Computed values

1. ScGe [Cmcm], r2SCAN structure, axes c < a < b: PBEsol + Boltzmann transport with a constant relaxation time (remark: the same calculation in r2SCAN missed its lab check on Hall coefficients for a constant mean free path; so anisotropic that a polycrystal's value can lie far from the mean) ordinary Hall coefficient for B ∥ a and ωcτ ≪ 1 at 295 K (RH < 0 for electrons) -0.635 ×10⁻¹⁰ m³/C, normal Hall coefficient at 295 K (low field along b, negative for n-type conduction) 4.48 ×10⁻¹⁰ m³/C, ordinary part of the weak-field Hall coefficient at 295 K for H//c (RH < 0 if electron-like) 10.7 ×10⁻¹⁰ m³/C, direction-averaged ordinary low-field Hall coefficient RH at 295 K (negative for electrons) 4.85 ×10⁻¹⁰ m³/C
2. beta-Si3N4, H-O pair (H_i–O_i), μ_tot(q = 0) = 1 μB, μ_tot(q = -1) = 0 μB, q = -1 in a metastable atomic configuration: HSE (remark: one charge is never the lowest (negative U)) trap level Et − Ev (0/-) 1.31 eV, trap depth Ec − Et (0/-) 4.46 eV
3. monolayer NbOBr2 in the NbOI2 structure, at +1% biaxial strain, in a form with the cell's two metals shifted opposite ways, on the polar form's lattice: r2SCAN+rVV10 (remark: not checked against measurements) energy relative to the polar phase 10.45 meV per 8-atom cell
4. amorphous WO3 with 4.1 OH per nm² (a model of tungsten's native oxide), reaction BuPO3H2 → PC4H11O3(H)* (in which the surface's O-H bond parts, with what it took from the surface in brackets; BuPO3H2 = butylphosphonic acid), 1.46 nm² cell, gas at 10 Pa: transition-state theory on rev-vdW-DF2//r2SCAN+rVV10 (remark: this method missed its lab check on sticking probabilities; no saddle was found; one patch of a glass that a learned potential made) log10 of the gross forward rate per site in s⁻¹ at 250 °C, not corrected for the reverse reaction 4.3
5. wurtzite ZnO alloyed with Mg at 50% of cation sites, where Mg-containing and Mg-free basal cation planes alternate, stress: 0, cell: Zn24Mg24O48, polarization switching: homogeneous, path: via layered hexagonal: GGA-PBEsol (remark: not checked against measurements) polarisation switching barrier 35.6 meV per formula unit, end-point energy difference of the switching path (final minus initial) at fixed dopant arrangement 0.1 meV per formula unit
6. the gas-phase ligand exchange GeCl4 + SiH2Cl2 → GeHCl3 + SiHCl3: CCSD(T)//ωB97X-D3(BJ) (remark: not checked against measurements) ΔrH(298 K) -34.0 kJ/mol
7. Sc + As system (two neutral atoms in free space), lowest potential curve found, separated-atom asymptote set to zero: scalar-relativistic CCSD(T) (remark: not checked against measurements) pair interaction energy at an interatomic distance of 1.2 Å 47.33 eV, pair interaction energy at an interatomic distance of 1.4 Å 20.23 eV, pair interaction energy at an interatomic distance of 1.5 Å 12.87 eV, pair interaction energy at an interatomic distance of 1.6 Å 7.893 eV, pair interaction energy at an interatomic distance of 1.8 Å 1.802 eV, pair interaction energy at an interatomic distance of 2 Å -1.028 eV
8. hydroxylated α-cristobalite SiO2(101) with 4.9 single silanols per nm², reaction O-SiMe3* + H2O → O-H* + SiMe3(OH) (inhibitor's displacement; following O-H* + SiMe3(NMe2) → O-SiMe3* + HNMe2; the grafted Si is bonded to one O of the surface), 1.63 nm² simulation cell: HSE06-D3(BJ)//r2SCAN+rVV10 (remark: not checked against measurements) adsorption energy before reaction (negative if bound) -0.68 eV, reaction energy ΔE, separated reactants → separated products 0.62 eV, ΔE_rxn from the separated reactants to the adsorbed products, prior to desorption -0.32 eV, desorption energy of the volatile product 0.94 eV
9. TeCl3⁻ + Cl dissociation channel of electron attachment to an isolated TeCl4 molecule: CCSD(T)//ωB97X-D3(BJ) (remark: not checked against measurements) thermodynamic threshold (T = 0 K) -1.28 eV
10. fcc Al Σ5(210)[001] symmetric tilt grain boundary with substitutional Ga, 1 Ga per 0.18 nm² of GB, tension ⊥ GB, 0 K, fixed lateral cell, 32-site bicrystal, min. lateral size 4.0 Å, GB–GB distance 15 Å: RPBE (remark: not checked against measurements; usually a few % past an instability) maximum normal stress in a first-principles tensile test 6.4 GPa
11. Ti3AlC(001)/a-HfO2/Ti3AlC(001) MIM structure, O atom (bonded to 3 Hf at 2.06 to 2.07 Å; 2.4 Å from the defect's centre; 3.9 Å into the amorphous HfO2 from the electrode's outer plane) at an O vacancy (1.8 Å into the amorphous HfO2 from the electrode's outer plane) in a stack: PBEsol ΔSCF on r2SCAN geometries (remark: atoms' shifts narrowly missed their lab check; one small model of the interface; the stack's own moments are left out) O 1s CLS vs. the same atom with the defect absent -0.06 eV, initial-state contribution to the O 1s core-level shift relative to the same atom without the defect 0.12 eV, O 1s chemical shift due to final-state effects, relative to the same atom in the defect-free system -0.18 eV
12. unimolecular decomposition SiCl3(NiPr2)⁻ → Cl + SiCl2(NiPr2)⁻ in vacuum: ωB97M-V//ωB97X-D3(BJ) (remark: not checked against measurements) dissociation energy (T = 0 K) 2.54 eV
13. AlMe2Cl adsorbed on bare diamond(100), with symmetric dimers (2×1), intact molecule, surface coverage 0.99 nm^-2: r2SCAN+rVV10 (remark: this method missed its lab check; partly dissociated, with a bond stretched by over 18%; counts from the monomer, though the vapour can be largely dimers; at best metastable, as a reacted form is lower in r2SCAN+rVV10) energy of adsorption, negative when adsorption is favorable -1.73 eV
14. AlN (wurtzite), Lu content 33.3% of cation sites, (0001) thin film under +3% biaxial strain, one quasirandom Al32Lu16N48 supercell: DFT-LDA (remark: not checked against measurements) longitudinal sound velocity v33^D 6.31 km s⁻¹
15. Si [Fd-3m], interstitial Pt at the coherent twin boundary on (111), charge 0: r2SCAN (VASP) Bader charge of Pt at the lowest-energy site in the fault -1.4 e, minimum Pt–Si separation for the most stable site within the fault 2.386 Å, net atomic charge of Pt from Bader analysis, far from the fault -1.4 e, smallest platinum–silicon separation well away from the fault 2.399 Å, V_rel (far from the fault) 13.9 Å^3
16. otherwise H-covered Si(001)-2×1, reaction BH2* + H* → BH* + H2(g) (elimination from an adsorbed fragment; the group's H leaves with the other site's H) at neighbouring atoms of two dimers in one row (Ge-BH2 and Ge-H), 2.36 nm² cell: transition-state theory on HSE06-D3(BJ)//r2SCAN+rVV10 (remark: not checked against measurements; a lower path may exist; other bonds change too; the surface rearranged as it relaxed) log k (base 10, s⁻¹), 400 °C -7.6, log k (base 10, s⁻¹), 600 °C -2.5, log k (base 10, s⁻¹), 800 °C 0.7, log k (base 10, s⁻¹), 1000 °C 2.9
17. non-crystalline Al2O3 with 7.2 surface OH groups per square nanometer, reaction O-H* + AlMe2(OiPr) → O-AlMe(OiPr)* + CH4 (AlMe2(OiPr) = isopropoxodimethylaluminium) at a full inhibitor layer of aniline (bound by aniline + OH* → C6H6N* + H2O; 4.5 per nm²), 1.11 nm² supercell, gas pressure 10 Pa: transition-state theory on r2SCAN+rVV10 (remark: not checked against measurements; one patch of a glass that a learned potential made; the slab has a lower form; with estimated vibrations) Arrhenius activation energy for reaction from the adsorbed state (250 °C) 1.13 eV, log10 of the first-order pre-exponential factor for reaction of the adsorbed species in s⁻¹ at 250 °C 8.4, base-10 logarithm of the unimolecular rate constant from the adsorbed state in s⁻¹ at 250 °C -2.5, log10 γ (γ = reaction probability per collision) at 250 °C -16.1
18. the reaction CH* → C* + H* on Si-terminated tetragonal WSi2(112): rev-vdW-DF2 (remark: not checked against measurements; the surface itself rearranges) energy of reaction with all species adsorbed separately 0.81 eV
19. amorphous In-Ga-Zn-O (In:Ga:Zn = 2:1:2), 13 non-hydroxyl O atoms (those within 4 Å of the defect) at interstitial H (charge +1; as a hydroxyl; nearest metals Ga at 2.3 Å, Zn at 2.4 Å, Ga at 2.5 Å, Ga at 2.9 Å and In at 3.3 Å): r²SCAN (remark: not checked against measurements; a learned potential made the glass; includes a lasting rearrangement of the glass; without the cell's charged background, about 0.2 eV higher per unit of positive charge) mean O 1s binding energy shift in the initial-state approximation, relative to the same atoms without the defect 0.03 eV
20. tungstenite (WS2) [P6_3/mmc], Ta substituting for W (Ta_W), 2H structure, lattice parameters fixed at measured values, net charge -1: r²SCAN (remark: such values missed their lab check, which had only other elements) S 2p core-electron binding energy shift ΔCEBE referenced to defect-free bulk (initial-state model, mean of 6 atoms at a distance of 2.4 Å from the defect centre) -0.76 eV, W 4f core-electron binding energy shift ΔCEBE referenced to defect-free bulk (initial-state model, mean of 6 atoms at a distance of 3.2 Å from the defect centre) -0.53 eV, S 2p core-electron binding energy shift ΔCEBE referenced to defect-free bulk (initial-state model, mean of 3 atoms at a distance of 4.0 Å from the defect centre) -0.42 eV
21. bare TiN(100), reaction MoOF4 → MoOF3* + F* at a full inhibitor layer of bis(dimethylamino)dimethylsilane (bound by SiMe2(NMe2)2 → SiC4H12N* + C2H6N*; 1.1 per nm²), 1.78 nm² cell, gas at 10 Pa: transition-state theory on optB88-vdW//r2SCAN+rVV10 (remark: not checked against measurements; its electronic state is in doubt; with estimated vibrations) Arrhenius activation energy for reaction from the adsorbed state (400 °C) 1.25 eV, base-10 logarithm of the unimolecular rate constant from the adsorbed state in s⁻¹ at 400 °C 3.9, log10 of the backward rate constant (s⁻¹) at 400 °C 6.0, log10 of the gross forward rate per site in s⁻¹ at 400 °C, not corrected for the reverse reaction 3.7
22. ZrO2, tetragonal, S.G. P42/nmc, 6.25% of cation sites occupied by Ce, polar-phase (111) in-plane lattice, ε∥ = +2%, this phase in its lowest-energy epitaxial orientation, single quasirandom Zr30Ce2O64 supercell: r2SCAN+rVV10 average dynamical charge of Ce, Born (transverse) 5.42 e, average dynamical charge of Zr, Born (transverse) 5.43 e, average dynamical charge of O, Born (transverse) -2.71 e
23. bare NiSi(010), in the setting Pnma, whose b is the shortest axis, etch step CH3F(g) → CH3 (on 2 Ni) + F (on 1 Si) (CH3F breaking its C-F bond), 1.13 nm² cell: rev-vdW-DF2//r2SCAN+rVV10 (remark: not checked against measurements; the surface is metastable, as it has a lower form) E(TS) − E(adsorbed state) 0.49 eV, energy of the TS referenced to the separated reactants 0.27 eV, reverse barrier 2.22 eV, maximum energy climb along the reaction path, from any state to a later one 0.49 eV
24. Hf(NEtMe)4 adsorbed on hydroxylated monoclinic HfO2(-111), with 2.3 terminal OH and 2.3 bridging OH per nm², intact molecule, surface coverage 0.76 nm^-2: r2SCAN+rVV10 minimum N-Hf distance between adsorbate N and surface Hf 2.38 Å, minimum Hf-O distance between adsorbate Hf and surface O 2.15 Å, shortest O-H···N hydrogen bond length, from surface H to acceptor N 1.92 Å, maximum change in Hf–N bond length upon adsorption 0.320 Å, maximum change in C–N bond length upon adsorption 0.045 Å, maximum change in C–H bond length upon adsorption -0.019 Å
25. a regular O atom near the interface of amorphous SiO2 on amorphous InGaZnO4, 3.2 Å into the amorphous SiO2 from interface 1, total charge +1, reaction: O-H → H on another O, sought towards the channel's middle: HISS (remark: one path at one site in one model; may include a change elsewhere in the stack; not checked against measurements) ETS − EIS 0.91 eV, reverse barrier 2.04 eV, reaction energy -1.13 eV
26. gaseous Si(NHtBu), name: (tert-butylamido)silicon: ωB97X-D3(BJ) Si-N internuclear distance 1.703 Å
27. the gas-phase reaction BHBr2 → BHBr + Br: a collision-limit estimate on ωB97M-V//PBE0-D3(BJ) (remark: not checked against measurements) log₁₀ of the upper-bound high-pressure-limit rate coefficient in s⁻¹ at 200 °C -30.3, log₁₀ of the upper-bound high-pressure-limit rate coefficient in s⁻¹ at 300 °C -22.1, log₁₀ of the upper-bound high-pressure-limit rate coefficient in s⁻¹ at 400 °C -16.4
28. the reaction C2H6* → C2H5* + H* on Al-terminated γ-TiAl(110): optB88-vdW//rev-vdW-DF2 (remark: the same calculation in rev-vdW-DF2 missed its lab check) Ea from the adsorbed reactant 1.52 eV, transition-state energy referenced to the vapor-phase reactant 1.28 eV
29. O vacancy near the interface between amorphous SiO2 and monolayer MoS2, SiO2 on top, 2.5 Å into the amorphous SiO2 from interface 1, total charge +1, reaction: Si-H-Si → Si-Si + H on a nearby anion: r2SCAN+rVV10 (remark: one path at one site in one model; may include a change elsewhere in the stack; the products have a lower arrangement; only H's modes are counted; not checked against measurements) zero-point vibrational energy (ZPVE) correction to the forward barrier height, with H -0.052 eV, ZPE(TS) − ZPE(initial state), D isotope -0.037 eV, zero-point energy correction to the reverse barrier for hydrogen -0.135 eV, ZPE correction to the reverse activation energy (D) -0.096 eV, change in reaction energy due to zero-point energy, for hydrogen 0.083 eV, difference in zero-point energy between products and reactants, with deuterium 0.059 eV
30. gas-phase reaction HfCp2Cl2 + cyclo[NHSiH2NHSiH2] → Hf(NHSiH2NHSiH2Cl)Cp2Cl, second reactant: a molecular model of a silazane ring of two Si; surface modeled: silicon nitride: PW6B95-D3(BJ)//ωB97X-D3(BJ) (remark: not checked against measurements; a structure keeps a stray imaginary mode) ΔrH(298 K) -60.7 kJ/mol
31. reaction cyclo[CCCHCHCH]* → CCHCHCHC* on Mo(110) precovered with 10.7 O per nm², periodic surface cell of 1.12 square nanometres: rev-vdW-DF2 (remark: not checked against measurements; the layer rearranges into a higher form than its reference, and a lower one may exist; the layer has a lower arrangement that the search missed) energy of reaction with all species adsorbed separately -0.41 eV
32. pristine Ru(0001), C atom (in C5O5W; bonded to O and W, and to 3 Ru of the surface) of reacted W(CO)6 (split into C5O5W (on Ru) and CO (on Ru)), adsorbate coverage of 0.99 per nm²: r2SCAN+rVV10 (remark: other products may be lower) length of the C–O bond 1.25 Å, length of the C–W bond 2.28 Å, d_min(C_ads–Ru_surf) 2.08 Å, longest C–Ru(surf) bond length 2.29 Å, height relative to the topmost heavy atom of the surface before adsorption 1.6 Å